[r2SCAN on HSE06 geometries] monoclinic ZrO2 in P21/c, W on Zr's site, charge +1, spin 1/2, about C1 symmetry, nucleus: Zr with 7 O at 2.05 to 2.27 Å, 3.44 Å from the atom with the most spin (remark: hardly checked against measurements for such a metal; the isotropic part lacks core polarization; in a test radical the isotropic part was over 25% off the all-electron value): axial hyperfine parameter b of ⁹¹Zr (defined by A∥ = a + 2b) = -1.09 MHz